{"compound": "substitutional La_Ti in an a-HfO2/a-SiO2 stack between TiN(001) electrodes with an O excess of 1.7 nm⁻²", "system": "0.6 Å off the electrode's outermost plane at interface 1 (with a-HfO2), site: 5 N + 1 O, 8.6×10¹³ per cm²", "method": "PBEsol", "remark": "one site in one model; only its sign was checked against measurements", "shift in electron barrier height (positive if the EWF increases) [eV]": -0.07}
{"compound": "amorphous GaZnO_x (Ga/Zn = 1/5)", "system": "O atom (bonded to 3 Zn; 2.91 Å from the defect) at an O vacancy holding one H (charge -1; as H on metal; the missing O was bonded to 4 Zn; nearest metals Zn at 1.6 Å, Zn at 1.8 Å, Zn at 1.8 Å, Zn at 2.5 Å and Zn at 3.4 Å)", "method": "r²SCAN", "remark": "not checked against measurements; a learned potential made the glass; metals trap two of the electrons, and in HSE06 such forms are almost never as stable as charge +1; without the cell's charged background, about 0.2 eV higher per unit of positive charge; with the core hole its sign may differ", "initial-state O 1s core-level binding energy shift relative to the O average in the defect-free film [eV]": -0.96, "ΔEB(O 1s, initial state) with respect to the same site in the defect-free cell [eV]": -0.04}